Calculated properties

## Ca4Ag2InGa [R-3m], (11-20) surface, 13.0 Å film
LDA results
work function: 2.74 eV

## Hf$_4$MoPd [P4/mmm, no. 123], (101) surface, 9.4 Å thick
r2SCAN results
density of states within about 0.2 eV of the Fermi level: 1.200 states/eV per atom

## MnFeAl2 [Cmcm], (110) surface, 12.2 Å film
PBEsol results
work function: 4.67 eV

## Al$_2$PdTi$_3$ [Cmmm, no. 65], $\mathrm{In_{Pd}}$, site fraction 1/6
HSE06 results
density of states within about 0.4 eV of the Fermi level: 0.699 states/eV per atom

## Ca6RuO8 [Fm-3m], Ir substituting for Ru, 1 in 4
PBEsol+DMFT results
largest lasting moment of a d shell in the paramagnet: 1.961 μB
largest instantaneous moment of a d shell: 2.275 μB

## HfRuSi [Pnma, no. 62]
OFR2 results
density of states within about 0.4 eV of the Fermi level: 0.413 states/eV per atom

## Hf$_4$MoNb$_4$Ta$_3$ [I4mm, no. 107]
LDA results
remark: doubtful: it includes the strain energy of another functional's geometry
energy of mixing from HfTaNb and HfMoNb in the P4/nmm structure: 7.112 meV/atom

## MgSSe$_7$Zn$_7$ [Cm, no. 8], $\mathrm{Mg_{Zn}}^{0}$ (site 5 of 5), relative to the pure elements, supercell of 32 atoms
HSE06 results
remark: doubtful: it includes the strain energy of another functional's geometry
formation energy: -1.00 eV

## CoGe [Pnma], (100) surface, 10.7 Å film
PBEsol results
surface energy: 2.58 J/m2

## C$_3$NS$_4$Y$_8$ [R-3m, no. 166], $\mathrm{P_{S}}$ (site 2 of 2), site fraction 1/8
r2SCAN+rVV10+SOC results
density of states within about 0.4 eV of the Fermi level: 0.099 states/eV per atom

## S$_5$Se$_3$Zn$_8$ [Pmm2, no. 25], $\mathrm{As_{Se}}$ (site 2 of 2), site fraction 1/6
PBEsol results
calculated widest gap near the Fermi level: 0.936 eV
calculated gap between filled and empty levels: 0.000 eV

## BiHgI$_3$Zn$_2$ [Pm, no. 6]
SevenNet-0 (machine-learned potential) results
volume: 40.1 Å³/atom